[DFT-PBE] BaFBr (F-43m, #216), at 4 gigapascals: lowest Γ-point phonon frequency excluding acoustic modes (imaginary reported as negative) = 87.95 cm⁻¹
[DFT-PBE] SnSi3Ge4 (P-4m2, #115), uniaxial ε_[001] = +1.6%, ε_⊥ = 0: lowest Γ-point phonon frequency excluding acoustic modes (imaginary reported as negative) = 55.36 cm⁻¹